PBE+D3(BJ) gives a two-dimensional (2D) nanosheet of ordered InSe0.5S0.5 (two monolayers stacked with a 180° twist, selenium above sulfur) (remark: doubtful) an electron affinity χ of 4.85 eV.

PBE+D3(BJ) gives a sheet of InGaO2 (remark: doubtful) an electron affinity χ of 6.52 eV.

r2SCAN+rVV10 predicts that a two-dimensional (2D) nanosheet of Ge2Sb2S5 (untwisted bilayer, S over a subsurface S site of the other layer) has an electron affinity χ of 4.79 eV.

DFT (PBEsol) gives a sheet of HfSSe an electron affinity χ of 5.11 eV.

DFT (PBE) gives a two-dimensional (2D) nanosheet of WS2 (bilayer, parallel stacking, S over W) (remark: doubtful) an electron affinity χ of 3.90 eV.

rev-vdW-DF2 gives a sheet of BiSbSe3 (two layers, parallel, Se over Sb) (remark: doubtful) an electron affinity χ of 5.19 eV.

PBE+D3(BJ) gives a two-dimensional (2D) nanosheet of ScBiSe2Te (bilayer, twist angle 180°, Te above subsurface Se) (remark: doubtful) an electron affinity χ of 3.89 eV.

DFT (r2SCAN) gives a two-dimensional (2D) nanosheet of SnSe2 (untwisted bilayer, Se over a subsurface Se site of the other layer) an electron affinity χ of 5.32 eV.

revPBE+D3(BJ) gives a sheet of CuI (two layers, turned 180°, I over a hollow) an electron affinity χ of 2.67 eV.

DFT-LDA predicts that a two-dimensional (2D) nanosheet of InSe (bilayer, 180° twist, Se on top of Se) has an electron affinity χ of 4.64 eV.

hybrid DFT (HSE06) predicts that a two-dimensional (2D) nanosheet of Bi2Te3 (bilayer, 180° twist, Te on top of Te) has an electron affinity χ of 4.23 eV.

DFT-LDA gives a two-dimensional (2D) nanosheet of Bi2Se3 (untwisted bilayer, Se over a subsurface Se site of the other layer) an electron affinity χ of 5.26 eV.

r2SCAN+rVV10 gives a two-dimensional (2D) nanosheet of WSSe (two monolayers stacked with a 180° twist, sulfur above tungsten) (remark: doubtful) an electron affinity χ of 3.39 eV.

PBE+D3(BJ) gives a sheet of SnS2 (two layers, turned 180°, S over a deeper S) an electron affinity χ of 5.25 eV.

hybrid DFT (HSE06) gives a two-dimensional (2D) nanosheet of MgI2 (bilayer, parallel stacking, I over I) an electron affinity χ of 2.50 eV.

rev-vdW-DF2 predicts that a two-dimensional (2D) nanosheet of CoCl2 (bilayer, parallel stacking, Cl over Cl) has an electron affinity χ of 6.27 eV.

vdW-DF2 predicts that a two-dimensional (2D) nanosheet of HfSeTe (bilayer, parallel stacking, Te over Hf) (remark: doubtful) has an electron affinity χ of 5.04 eV.

SCAN gives a two-dimensional (2D) nanosheet of TiS2 (bilayer, 180° twist, S on top of S) an electron affinity χ of 5.92 eV.

optB88-vdW gives a two-dimensional (2D) nanosheet of GaS (bilayer, parallel stacking, S over Ga) an electron affinity χ of 4.12 eV.

DFT-LDA predicts that a sheet of MoSSe (two layers, parallel, S over a hollow) (remark: doubtful) has an electron affinity χ of 3.89 eV.

rev-vdW-DF2 predicts that a two-dimensional (2D) nanosheet of SnBiSbS4 (bilayer, 180° twist, S on top of S) (remark: doubtful) has an electron affinity χ of 5.34 eV.

DFT-LDA predicts that a two-dimensional (2D) nanosheet of ZrAsBr (bilayer, 180° twist, As on top of As) (remark: doubtful) has an electron affinity χ of 3.92 eV.

PBE+D3 gives a two-dimensional (2D) nanosheet of Sb2SeTe2 (bilayer, parallel stacking, Te over Te) (remark: doubtful) an electron affinity χ of 4.90 eV.

rev-vdW-DF2 predicts that a two-dimensional (2D) nanosheet of BSb (bilayer, parallel stacking, Sb over B) (remark: doubtful) has an electron affinity χ of 4.57 eV.

SCAN gives a two-dimensional (2D) nanosheet of Tl2O (bilayer, parallel stacking, Tl over Tl) an electron affinity χ of 4.05 eV.

RPBE predicts that a two-dimensional (2D) nanosheet of Zn2PBr (bilayer, parallel stacking, Br over Zn) (remark: doubtful) has an electron affinity χ of 3.79 eV.

PBE+D3(BJ) gives a two-dimensional (2D) nanosheet of ordered In0.5Ga0.5S (remark: doubtful) an electron affinity χ of 4.28 eV.

r2SCAN+D4 gives a two-dimensional (2D) nanosheet of BiSbSTe2 (remark: doubtful) an electron affinity χ of 4.20 eV.

PBE+D3(BJ) predicts that a two-dimensional (2D) nanosheet of SbBiSeTe2 (bilayer, 180° twist, Te on top of Te) (remark: doubtful) has an electron affinity χ of 4.35 eV.

DFT (r2SCAN) predicts that a two-dimensional (2D) nanosheet of PtSe2 (bilayer, 180° twist, Se on top of Se) has an electron affinity χ of 4.59 eV.

vdW-DF-cx predicts that a sheet of GaSe has an electron affinity χ of 3.71 eV.

hybrid DFT (HSE06) predicts that a two-dimensional (2D) nanosheet of InTe (bilayer, parallel stacking, Te over Te) has an electron affinity χ of 3.72 eV.